Simulation summary

With r2SCAN+rVV10, we obtain for a Ti atom (bonded to 4 F, and to O of the surface) of intact adsorbed TiF4 on hydroxylated (0001) surface of α-Al2O3 with a bridging OH density of 15.3 nm⁻² (areal coverage of 0.73 per square nanometer) a distance from Ti to its nearest bonded F neighbour of 1.77 angstrom, a largest bonded Ti–F distance of 1.86 angstrom, a Ti(adsorbate)-O(surface) bond distance of 1.96 angstrom and a height relative to the topmost heavy atom of the surface before adsorption of 2.2 angstrom.